Computed values

1. CdI4Mg, neutral vacant iodine site (VI) (next to 1 Cd and 2 Mg) in a sheet, 36-atom simulation cell: DFT (PBEsol) workfunction 3.64 eV